monoclinic CaIn₂SiO₆ [Cc], at p = 6 GPa
functional: r²SCAN
remark: doubtful
hole effective mass m_h* harmonically averaged over directions: 2.204 mₑ

trigonal In₂Al₄As₅P [P3m1]
functional: SOGGA
hole effective mass m_h* harmonically averaged over directions: 0.209 mₑ
G_H: 33.05 GPa
isotropic Young's modulus in the Voigt–Reuss–Hill (VRH) scheme: 85.59 GPa
C11: 117.1 GPa
C12: 50.20 GPa

Rb2CaMgSb2 [P-4m2]
functional: LDA (VWN)
remark: doubtful
hole effective mass m_h* harmonically averaged over directions: 0.831 mₑ

rhombohedral C₃H₁₂AlN [R3m], in the C₃H₁₂GaN lattice
functional: MVS
remark: doubtful
hole effective mass m_h* harmonically averaged over directions: 3.399 mₑ

rhombohedral TlPbBr₃ [R-3c]
functional: r²SCAN
hole effective mass m_h* harmonically averaged over directions: 0.333 mₑ
energy per atom referenced to the Pnma structure: 41.29 meV per atom

monoclinic Ag₄SiCS₆ [Pm]
functional: r²SCAN
hole effective mass m_h* harmonically averaged over directions: 0.598 mₑ
median optical excitation energy: 4.981 eV

Bi2VAsO8 [I-4]
functional: r²SCAN
hole effective mass m_h* harmonically averaged over directions: 1.148 mₑ
median optical excitation energy: 6.508 eV

tetragonal ordered Sr₂Zn₀.₅Cd₀.₅Si₂OS₆ [P-4], under uniaxial strain of +2% in the [100] direction
functional: r²SCAN
remark: doubtful
hole effective mass m_h* harmonically averaged over directions: 1.411 mₑ

monoclinic ordered K₀.₅Rb₁.₅NaIrBr₆ [Cm]
functional: r²SCAN
remark: doubtful
hole effective mass m_h* harmonically averaged over directions: 2.646 mₑ

tetragonal ordered Ga₀.₅Sc₀.₅BN₂ [I-4m2]
functional: r²SCAN
hole effective mass m_h* harmonically averaged over directions: 0.791 mₑ

rhombohedral SiZr₃SnO₁₀ [R3m]
functional: r²SCAN
remark: doubtful
hole effective mass m_h* harmonically averaged over directions: 9.331 mₑ

tetragonal CuAl₂PSe₂ [I-4m2]
functional: GGA-PBEsol
hole effective mass m_h* harmonically averaged over directions: 0.408 mₑ
G_H: 33.04 GPa
isotropic Young's modulus in the Voigt–Reuss–Hill (VRH) scheme: 86.86 GPa
C11: 133.0 GPa
C12: 39.93 GPa

orthorhombic InAl₃As₃Bi [Amm2]
functional: r²SCAN
hole effective mass m_h* harmonically averaged over directions: 0.155 mₑ

triclinic C₁₄H₁₂Cl₆Si₂ [P-1], at p = 0.5 GPa
functional: rVV10
remark: doubtful
hole effective mass m_h* harmonically averaged over directions: 5.612 mₑ

BaSiO3 [R-3m], +0.75% biaxial strain in the (0001) plane
functional: SCAN
hole effective mass m_h* harmonically averaged over directions: 1.871 mₑ

Ga2BP2As [I-4m2]
functional: MS2
hole effective mass m_h* harmonically averaged over directions: 0.237 mₑ

CH4N2Se [P21212]
functional: r2SCAN+D3(BJ)
remark: doubtful
hole effective mass m_h* harmonically averaged over directions: 1.531 mₑ

TlVF8 [Amm2], -1% uniaxial strain along [001]
functional: HSE
remark: doubtful
hole effective mass m_h* harmonically averaged over directions: 0.833 mₑ

orthorhombic MgB₄ [Pnma], +1.2% biaxial strain parallel to (001)
functional: r²SCAN
hole effective mass m_h* harmonically averaged over directions: 0.196 mₑ
energy relative to the unstrained structure: 2.370 meV per atom
mean biaxial stress (tension positive): 3.674 GPa

trigonal ordered Ba₁.₅Sr₀.₅GeO₃ [P-3m1], -1% biaxial strain parallel to (10-10)
functional: rMS-RPBEl
hole effective mass m_h* harmonically averaged over directions: 1.099 mₑ

LaY2O4I [P4/mmm]
functional: GGA-PBEsol
remark: doubtful
hole effective mass m_h* harmonically averaged over directions: 1.471 mₑ

Sc2Si4O11 [P-1], -1.6% uniaxial strain along [100]
functional: r2SCAN+D3(BJ)
remark: doubtful
hole effective mass m_h* harmonically averaged over directions: 5.522 mₑ

pyrite-type PtN₂
functional: WC
hole effective mass m_h* harmonically averaged over directions: 0.277 mₑ

tetragonal Sr₄Hf₃O₁₀ [I4/mmm]
functional: GGA-PBEsol
hole effective mass m_h* harmonically averaged over directions: 1.326 mₑ

cubic In₄SnTe₄ [Pa-3]
functional: rev-vdW-DF2
hole effective mass m_h* harmonically averaged over directions: 0.191 mₑ

orthorhombic GaScBi₂ [Ama2], in the GaAlBi₂ lattice
functional: GGA-PBEsol
remark: doubtful
hole effective mass m_h* harmonically averaged over directions: 0.240 mₑ

orthorhombic MgSiN₂, under uniaxial strain of +1.6% in the [001] direction
functional: GGA-PBEsol
hole effective mass m_h* harmonically averaged over directions: 1.443 mₑ
energy relative to the unstrained structure: 2.296 meV per atom
uniaxial stress (+ tensile, − compressive): 4.476 GPa

monoclinic C₇H₆N₂ [P2₁], at p = 2 GPa
functional: rVV10
hole effective mass m_h* harmonically averaged over directions: 4.479 mₑ

HfW2O8 [P-3m1]
functional: vdW-DF2
hole effective mass m_h* harmonically averaged over directions: 4.900 mₑ
G_H: 16.51 GPa
isotropic Young's modulus in the Voigt–Reuss–Hill (VRH) scheme: 42.86 GPa
C11: 112.5 GPa
C12: 60.06 GPa

COTe [R3m]
functional: HLE17
remark: doubtful
hole effective mass m_h* harmonically averaged over directions: 2.444 mₑ

cubic Li₆PO₅I [F-43m]
functional: LDA
hole effective mass m_h* harmonically averaged over directions: 2.538 mₑ
G_H: 40.00 GPa
isotropic Young's modulus in the Voigt–Reuss–Hill (VRH) scheme: 100.3 GPa
C11: 117.0 GPa
C12: 43.52 GPa

monoclinic C₄H₇I₂NS₂ [Cc], at p = 10 GPa
functional: mBJ
hole effective mass m_h* harmonically averaged over directions: 2.074 mₑ